| Compound | Symmetry | Functional | Remark | Calculated band gap including spin-orbit coupling [eV] |
|---|---|---|---|---|
| DyCu4Au | F-43m | r²SCAN | 4f levels left out | 0.00 |